compound & space group & system & functional & remark & result \\
\hline
clean Si(100) (p(2×2), buckled dimers) & - & one impact of a neutral 35 eV Ar atom, arriving at 90° to the surface plane, directed at a point 0.1 Å from the highest silicon atom, line of approach 0.10 Å from top Si and 1.82 Å from Si 1.4 Å down from the top, target at 0 K & RPBE on r2SCAN geometries & not checked against measurements; one trajectory, not a mean & lasting energy change (of the relaxed slab and whatever left it, at rest, over the untouched slab and the free projectile) 4.39 eV \\
CoCl2 on the Co/Si-terminated (110) surface of CoSi2 & - & - & detailed balance with unit sticking on RPBE//rev-vdW-DF2 & the same calculation in rev-vdW-DF2 missed its lab check on binding energies & log10 of the desorption rate constant in s⁻¹ (200 °C) -5.7; log10 of the desorption rate constant in s⁻¹ (300 °C) -1.6; log10 of the desorption rate constant in s⁻¹ (400 °C) 1.2 \\
aniline adsorbed on dried amorphous SiO2, with strained, exposed Si and 1.4 free OH per nm² & - & coverage 0.69 per nm², intact & r2SCAN+rVV10 & this method missed its lab check; one small patch, and a learned potential made the glass; the surface is metastable, as it has a lower form & adsorption energy (negative if bound) -1.78 eV \\
iridium & Fm-3m & pure shear stress on the (001) plane in the [110] direction & r²SCAN & past the first instability in r2SCAN & lowest phonon frequency (over a small supercell's wavevectors without the translations, negative if imaginary, at 10.5% shear strain) -0.65 THz; lowest phonon frequency (over a small supercell's wavevectors without the translations, negative if imaginary, at 17.5% shear strain) -3.29 THz \\
non-crystalline TiO2 with 4.1 surface OH groups per square nanometer & - & reaction O-H* + Ru(tmm)(CO)3 → O-Ru(CO)3(tmm·H)* (Ru(tmm)(CO)3 = tricarbonyl(trimethylenemethane)ruthenium) at a full inhibitor layer of aniline (bound by aniline + OH* → C6H6N* + H2O; 2.7 per nm²), slab cell with a surface area of 1.46 nm² & rev-vdW-DF2//r2SCAN+rVV10 & not checked against measurements; one patch of a glass that a learned potential made; other bonds change too & reaction energy (from the separated reactants to the adsorbed products) -1.01 eV \\
amorphous In-Ga mixed oxide with a molar In-to-Ga ratio of 3:1 & - & O atom (bonded to 4 In at 2.08 to 2.42 Å), quenched sample no. 3, free of defects & LAK on r2SCAN geometries & such values missed their lab check; a learned potential made the glass & quadrupole coupling C_Q of ¹⁷O -2.97 MHz \\
baddeleyite-type (P21/c) Hf0.5Zr0.5O2 with 1.56% of O sites left empty and no charge compensation of the vacancies & - & epitaxially strained to the (001) plane of the polar phase at -2% biaxial strain, in its own lowest-energy orientation, single Hf16Zr16O63 SQS & r2SCAN+rVV10 & - & effective coordination number of Hf 6.7; mean bond length of Hf 2.110 Å; effective coordination number of Zr 6.4; mean bond length of Zr 2.118 Å; effective coordination number of O 3.4; mean bond length of O 2.114 Å \\
β-silicon nitride & - & calcium interstitial migration, path: the lowest for long-range travel along one line, charge +2 & HSE06 & not checked against measurements & lowest principal value of the saddle's elastic dipole less the ground state's orientation average (positive if it expands the crystal) -0.1 eV; middle principal value of the saddle's elastic dipole less the ground state's orientation average (positive if it expands the crystal) 1.2 eV; highest principal value of the saddle's elastic dipole less the ground state's orientation average (positive if it expands the crystal) 1.2 eV \\
gaseous Ta(NtBu)(OH)⁻ & - & anion of: (tert-butylimido)(hydroxo)tantalum & ωB97M-V//ωB97X-D3(BJ) & - & ground-state spin multiplicity 2 \\
gaseous GaBrI & - & name: bromoiodogallium & PBE0-D3(BJ)//ωB97X-D3(BJ) & not checked against measurements; probably a little low, as the bonds to iodine come out too short & vertical electron affinity 2.38 eV; anion vertical detachment energy 3.43 eV \\
two-step thermal ALD of rhodium on Rh(111) (Rh(EtCp)(1,5-COD) dose, then H2O2 dose) & - & doses: 10 Pa for 2 s then 100 Pa for 10 s, with 5 s purges, cod: 1,5-cyclooctadiene & a mean-field microkinetic model on optB88-vdW//rev-vdW-DF2 (worse than guessing on published processes) & this model missed its lab check; the model has no sink for the precursor's carbon, so any that stays limits growth & lowest temperature of the ALD window (scanned from 50 to 400 °C) 225 °C \\
amorphous In-Zn mixed oxide with a molar In-to-Zn ratio of 1:1 & - & In atom (neighbours O at 2.11, 2.12, 2.14, 2.15 and 2.16 Å; nearest metal Zn at 3.19 Å; 2.42 Å from the defect) at interstitial H (charge +1; as a hydroxyl; nearest metals Zn at 2.2 Å, Zn at 2.3 Å, In at 2.4 Å, Zn at 2.8 Å and In at 2.9 Å) & r²SCAN & such values missed their lab check, which had only other elements; a learned potential made the glass & quadrupole coupling C_Q of ¹¹⁵In 225 MHz; field-gradient asymmetry η 0.39 \\
polar orthorhombic (Pca21) Hf0.5Zr0.5O2 with Er on 6.25% of the cation sites and compensating vacancies on 1.56% of the O sites & - & (111) film at -2% biaxial strain, one quasi-random Hf15Zr15Er2O63 cell, single domain, axis 1 the long one and 3 along the polarization as counted from fluorite & PBEsol & not checked against measurements & piezoelectric constant d33,f of a clamped film (along its normal) -3.21 pm/V \\
D022 TaPd3 & I4/mmm & - & r2SCAN + SOC + Boltzmann transport & the same calculation in r2SCAN missed its lab check & electron mean free path at 295 K, as ρλ over the phonon-limited resistivity (along a) 15.1 nm; electron mean free path at 295 K, as ρλ over the phonon-limited resistivity (along c) 14.0 nm; current-weighted electron mean free path at 295 K (along a) 15.8 nm; current-weighted electron mean free path at 295 K (along c) 15.6 nm \\
SiHF2* dissociation to SiF2* + H* over the Ru/Si-terminated CsCl-type RuSi(110) slab & - & - & harmonic transition-state theory on RPBE//rev-vdW-DF2 & - & log10 of the forward rate constant in s⁻¹ (200 °C) 8.6; log10 of the forward rate constant in s⁻¹ (300 °C) 9.5; log10 of the forward rate constant in s⁻¹ (400 °C) 10.1; log10 of the backward rate constant in s⁻¹ (300 °C, per site at unit coverages) 10.5 \\
interstitial B at the (011) twin boundary in MnP-type NiSi & - & one solute atom per 0.66 nm² & RPBE & not checked against measurements & Rice-Wang change in the work of separation per solute atom (negative if embrittling) (solute at its most stable site on either fracture surface) -0.77 eV \\